Computed values

Al3 B2 Ga3 P8 [R3m, no. 160], substitutional nitrogen impurity at the phosphorus site (site 1 of 8), sublattice concentration 1/24 | DFT-r2SCAN (remark: doubtful) | energy of substitution: -0.04 eV
kesterite-type Cu₂ZnSnS₄, substitutional silicon impurity at the sulfur site, sublattice concentration 1/16 | vdW-DF2 (remark: doubtful: it includes the strain energy of another functional's geometry) | energy of substitution: 2.26 eV